Computed values

Crystal & System & Functional & Remark & Result \\
\hline
the aqueous equilibrium [Cu(NH3)5]²⁺ + NH3 ⇌ [Cu(NH3)6]²⁺ & - & r2SCAN-D4/SMD//B3LYP-D4 with no outer waters & the same calculation in ωB97M-V/SMD missed its lab check; the method's mean absolute error on like measurements is 8.8 log units & common logarithm of the equilibrium binding constant at 25 °C -2.4 \\
the aqueous equilibrium [Pt(H2O)4]²⁺ + NO3⁻ ⇌ [Pt(NO3)(H2O)3]⁺ + H2O & ligand, in any protonation state: nitrate & r2SCAN-D4/SMD//B3LYP-D4 with no outer waters & the same calculation in ωB97M-V/SMD missed its lab check; the method's mean absolute error on like measurements is 8.8 log units & common logarithm of the equilibrium binding constant at 25 °C 7.1 \\
reaction [CoCl$_{5}$(H$_{2}$O)]²⁻ + Cl⁻ ⇌ [CoCl$_{6}$]³⁻ + H$_{2}$O in aqueous solution & - & r2SCAN-D4/SMD//B3LYP-D4 with 12 explicit outer waters & the same calculation in ωB97M-V/SMD missed its lab check; the method's mean absolute error on like measurements is 1.9 log units; a species may have a lower form; a closed shell was kept, though an open one is lower; a species often fell apart among outer waters & common logarithm of the equilibrium binding constant at 25 °C -8.5 \\
reaction [Pb(H$_{2}$O)$_{6}$]²⁺ + H$_{3}$SiO$_{4}$⁻ ⇌ [Pb(H$_{3}$SiO$_{4}$)(H$_{2}$O)$_{3}$]⁺ + 3 H$_{2}$O in aqueous solution & ligand, in any protonation state: silicate & LC-ωPBE-D3(BJ)/SMD//B3LYP-D4 with no outer waters & the same calculation in ωB97M-V/SMD missed its lab check; the method's mean absolute error on like measurements is 8.8 log units & common logarithm of the equilibrium binding constant at 25 °C 13.8 \\
reaction [AlF$_{5}$(H$_{2}$O)]²⁻ + F⁻ ⇌ [AlF$_{6}$]³⁻ + H$_{2}$O in aqueous solution & - & ωB97M-V/SMD//B3LYP-D4 with 12 explicit outer waters & this method missed its lab check; the method's mean absolute error on like measurements is 1.8 log units & common logarithm of the equilibrium binding constant at 25 °C 1.3; standard Gibbs free energy change for the reaction at 25 °C -7.4 kJ/mol \\
solution equilibrium [Bi(NH$_{3}$)$_{2}$(H$_{2}$O)$_{6}$]^3+ + NH$_{3}$ <=> [Bi(NH$_{3}$)$_{3}$(H$_{2}$O)$_{3}$]^3+ + 3 H$_{2}$O with water as the solvent & - & ωB97M-V/SMD//B3LYP-D4 with 12 explicit outer waters plus a DLPNO-CCSD(T) correction found without them & the same calculation in ωB97M-V/SMD missed its lab check; the method's mean absolute error on like measurements is 2.3 log units & common logarithm of the equilibrium binding constant at 25 °C 1.9 \\
aqueous complexation reaction [Fe(H$_{2}$O)$_{6}$]³⁺ + SO$_{3}$²⁻ = [Fe(SO$_{3}$)(H$_{2}$O)$_{5}$]⁺ + H$_{2}$O & ligand, in any protonation state: sulfite & ωB97M-V/SMD//B3LYP-D4 with no outer waters & this method missed its lab check; the method's mean absolute error on like measurements is 8.1 log units & common logarithm of the equilibrium binding constant at 25 °C 28.9; standard Gibbs free energy change for the reaction at 25 °C -165.0 kJ/mol \\
aqueous equilibrium [Ba(H2O)9]²⁺ + C2H4O7P2⁴⁻ ⇌ [Ba(C2H4O7P2)(H2O)6]²⁻ + 3 H2O & ligand, in any protonation state: 1-hydroxyethane-1,1-diphosphonate & LC-ωPBE-D3(BJ)/SMD//B3LYP-D4 with no outer waters & the same calculation in ωB97M-V/SMD missed its lab check; the method's mean absolute error on like measurements is 8.8 log units & common logarithm of the equilibrium binding constant at 25 °C 18.1 \\